[r²SCAN+rVV10] substrate-free HfO2 film 6 cation layers thick, cut parallel to the (110) plane of the tetragonal P42/nmc crystal, indexed with a = 3.6 Å, b = 3.6 Å, c = 5.2 Å, clean slab biaxially strained by -1.5% (remark: not checked against measurements; it may have no barrier to the lower form; only metastable): E − E_min (E_min: lowest energy found for this film) = 166 meV per cation